DFT results

HSE06 gives oxygen interstitial near the heterointerface of an amorphous Al2O3 film on amorphous InGaZnO4 (6.0 Å into the amorphous InGaZnO4 from interface 2, bonded to 2 O at charge +2, bonded to 1 Ga + 3 In + 1 Zn at charge -2, Fermi level at the VBM of amorphous InGaZnO4, against O2 molecules) (remark: one site in one model; not checked against measurements) a formation energy (charge -1) of 3.39 eV.
rev-vdW-DF2 gives CCO adsorbed on Rh(111) with a precoverage of 3.0 CHC nm⁻² (in-plane cell area 1.01 nm²) (remark: this method missed its lab check on clean surfaces) a formation energy (against CH4(g), H2O(g) and H2(g)) of 2.97 eV and a change in adsorption energy from the clean surface (positive if weaker) of 0.17 eV.
DD-PBE0 gives interstitial O in amorphous Ga-Zn-O with an Ga/Zn atomic ratio of 1/1 (site adopting a peroxide structure at charge 0, where one O sits 1.92 and 1.93 Å from two Ga and the other 2.04 and 2.13 Å from two Zn, electron chemical potential at the CBM, energies relative to ½O2) (remark: a learned potential made the glass; not checked against measurements, and a related check on crystals missed; one site in one model; may include the glass's own relaxation; includes a lasting rearrangement of the glass) a formation energy (charge -2) of -2.91 eV.
HISS gives C_Hf near the a-HfO2/a-SiO2 interface (0.1 Å into the amorphous SiO2 from interface 2, at a site bonded to 7 O, Fermi level at the VBM of amorphous HfO2, against graphite and hcp Hf) (remark: one site in one model; includes a wider rearrangement of the stack; not converged with the cell's size; its depth differs with its charge; a hybrid's energy for a metal is a doubtful reference; not checked against measurements) a formation energy (charge +2) of 5.04 eV.
r2SCAN+rVV10//rev-vdW-DF2 gives Zr(CH3O)(MeCp)2 adsorbed on Al-terminated D023-ZrAl3(110) (remark: the same calculation in rev-vdW-DF2 missed its lab check; some starts fell apart, so it may be short-lived) a formation energy (against Zr(s), CH4(g), H2O(g) and H2(g)) of 10.29 eV.
optB88-vdW//rev-vdW-DF2 gives CH3O on the Ir(111) surface at a hexafluoroacetylacetonate precoverage of 1.9 nm⁻² (1.61 nm² cell, hfac: hexafluoroacetylacetonate) (remark: the same calculation in rev-vdW-DF2 missed its lab check on clean surfaces) a formation energy (against CH4(g), H2O(g) and H2(g)) of 0.95 eV.
RPBE//rev-vdW-DF2 gives CH2CH2I adsorbed on Ru(0001) precovered with 2.5 acac per nm² (1.59 nm² cell, acac: acetylacetonate) (remark: the same calculation in rev-vdW-DF2 missed its lab check on clean surfaces; an adsorbed state may be short-lived) a formation energy (against CH4(g), HI(g) and H2(g)) of 2.58 eV.
HSE06 predicts that interstitial H near the interface of amorphous Al2O3 on bixbyite In2O3(001) (1.2 Å into the amorphous Al2O3 from interface 1, bonded to 1 O at charge +1, bonded to 2 In at charge -1, Fermi level at the VBM of bixbyite In2O3, against H2 molecules) (remark: one site in one model; not checked against measurements) has a formation energy (charge +1) of -3.44 eV and a formation energy (charge 0) of 2.39 eV.
rev-vdW-DF2 gives CH2CCHN adsorbed on Al/Cu-terminated θ-CuAl2(101) (remark: this method missed its lab check; the surface itself rearranges) a formation energy (against CH4(g), NH3(g) and H2(g)) of 3.65 eV.
HSE06 gives a Ga vacancy near the interface of HfO2 on GaAs(110) (3.3 Å into the GaAs from interface 2, the lower (110) face of GaAs against HfO2, at a site bonded to 4 As, Fermi level at the VBM of GaAs, against α-Ga) (remark: one site in one model; the defect moves or rebonds away from this site; a hybrid's energy for a metal is a doubtful reference; not checked against measurements) a formation energy (charge +1) of 2.84 eV.
HISS gives a near-interface V_Al in a pseudomorphic Al0.25Ga0.75N/GaN(0001) heterostructure (3.5 Å into the Al0.25Ga0.75N from interface 2, the N face, (000-1), of GaN against Al0.25Ga0.75N, at a site bonded to 4 N, Fermi level at the VBM of GaN, against fcc Al) (remark: one site in one model; a broken-symmetry spin state; a hybrid's energy for a metal is a doubtful reference; not checked against measurements) a formation energy (charge +1) of 8.70 eV.
optB88-vdW//rev-vdW-DF2 gives CH3CC adsorbed on Co/Si-terminated CoSi2(110) (remark: the same calculation in rev-vdW-DF2 missed its lab check) a formation energy (against CH4(g) and H2(g)) of 3.49 eV.
optB88-vdW//rev-vdW-DF2 predicts that OH bound to the Si-terminated (210) face of HfSi (unit cell with b < c < a) (remark: the same calculation in rev-vdW-DF2 missed its lab check) has a formation energy (against H2O(g) and H2(g)) of -1.37 eV.
optB88-vdW//rev-vdW-DF2 predicts that WO(C6H6) adsorbed on W(110) (remark: the same calculation in rev-vdW-DF2 missed its lab check; an adsorbate's ring lies on the surface, and has nearly left its metal) has a formation energy (against W(s), CH4(g), H2O(g) and H2(g)) of 3.31 eV.
HISS predicts that a Si vacancy near the interface of SiO2 on Si(001) (model 3) (0.5 Å into the Si from interface 1, at a site bonded to 4 Si, Fermi level at the VBM of Si, against Si) (remark: one site in one model; not checked against measurements) has a formation energy (charge -1) of 3.02 eV.
RPBE//rev-vdW-DF2 predicts that AlCp adsorbed on Al-terminated Ni2Al3(10-11) (remark: the same calculation in rev-vdW-DF2 missed its lab check) has a formation energy (against AlCp(g)) of -1.34 eV and a formation energy (against Al(s), CH4(g) and H2(g)) of 5.89 eV.
RPBE//rev-vdW-DF2 predicts that SiI3 on (110)-oriented tetragonal MoSi2 with a mixed Mo/Si terminating layer (remark: the same calculation in rev-vdW-DF2 missed its lab check) has a formation energy (against HI(g), SiH4(g) and H2(g)) of -3.35 eV.
rev-vdW-DF2 gives SiH2CH3 adsorbed on Co/Si-terminated CoSi(100) precovered with 1.9 (EtCp) per nm² (1.56 nm² cell) (remark: this method missed its lab check on clean surfaces) a formation energy (against CH4(g), SiH4(g) and H2(g)) of -1.02 eV.
HSE06 predicts that interstitial H near the interface of SiO2 on Si0.75Ge0.25(110) strained to Si (9.5 Å into the Si0.75Ge0.25 from interface 2, bonded to 2 Si at charge +1, bonded to 1 Si at charge -1, Fermi level at the VBM of Si0.75Ge0.25, against H2 molecules) (remark: one site in one model; not checked against measurements) has a formation energy (charge +1) of 1.10 eV, a formation energy (charge 0) of 1.85 eV and a formation energy (charge -1) of 2.06 eV.
r2SCAN+rVV10//rev-vdW-DF2 predicts that Al(CH3)2/Al-terminated RuAl(100) with an F precoverage of 13.0 nm⁻² (in-plane cell area 1.07 nm²) (remark: the same calculation in rev-vdW-DF2 missed its lab check on clean surfaces; the surface itself rearranges) has a formation energy (against Al(s), CH4(g) and H2(g)) of -1.13 eV.
r2SCAN predicts that a near-interface V_As in a pseudomorphic Al0.25Ga0.75As/GaAs(001) heterostructure (5.0 Å into the Al0.25Ga0.75As from interface 1, at a site bonded to 1 Al + 3 Ga, Fermi level at the VBM of GaAs, against grey As) (remark: one site in one model; the defect moves or rebonds away from this site; not converged with the cell's size; not checked against measurements) has a formation energy (charge -3) of 5.77 eV.
DD-PBE0 gives interstitial O in amorphous In-Zn-O with an In/Zn atomic ratio of 1/3 (site in which it sits as a peroxide ion with charge 0, one O having Zn neighbours at 1.98, 2.00 Å and the other Zn at 1.99 Å plus In at 2.14 Å, Fermi level at E_CBM, μ_O = ½E_tot(O2)) (remark: a learned potential made the glass; not checked against measurements, and a related check on crystals missed; one site in one model) a formation energy (charge 0) of 0.80 eV.
r2SCAN gives the Ga_Si defect near the interface of Si3N4 with the polar faces of Al0.25Ga0.75N (0.8 Å into the amorphous Si3N4 from interface 2, the N face, (000-1), of Al0.25Ga0.75N against Si3N4, at a site bonded to 4 N, Fermi level at the VBM of Al0.25Ga0.75N, against α-Ga and Si) (remark: one site in one model; not checked against measurements) a formation energy (charge -1) of 3.89 eV.
HSE06 predicts that interstitial H near the interface of SiO2 on Si0.5Ge0.5(001) strained to Si (1.1 Å into the amorphous SiO2 from interface 2, bonded to 2 Si at charge +1, bonded to 1 Si at charge -1, Fermi level at the VBM of Si0.5Ge0.5, against H2 molecules) (remark: one site in one model; its depth differs with its charge; not checked against measurements) has a formation energy (charge +1) of 1.00 eV.